{"formula": "orthorhombic GdNiSi₂", "sg": "Cmcm", "xc": "r2SCAN", "real permittivity ε′ at 633 nm": 3.1, "ε″(633 nm)": 18}
{"formula": "rhombohedral Sr₃Mn₂O₆", "sg": "R3̄c", "xc": "r2SCAN+U shifted to the HSE06 gap", "direct absorption edge (α = 1 μm⁻¹) [eV]": 3.31, "calculated offset of the absorption onset above the band gap [eV]": 0.34, "direct absorption edge (α = 10 μm⁻¹) [eV]": 3.72, "α_dir(589 nm) [per μm]": 0.00, "ideal solar cell efficiency for a 0.5 μm thick absorber with direct absorption only [%]": 1.9}
{"formula": "monoclinic FrMoCl₆", "sg": "C2/c", "xc": "r2SCAN+U+rVV10", "formation energy from the elements [eV/atom]": -1.30}
{"formula": "monoclinic C₇H₇ClN₂", "sg": "Cc", "xc": "r2SCAN+rVV10", "modulus of rigidity [GPa]": 7.9, "Young's modulus [GPa]": 20.5, "ν": 0.30, "density ρ [g/cm³]": 1.51, "bulk modulus B [GPa]": 16.1, "universal anisotropy index (5G_V/GR + KV/KR − 6)": 1.9}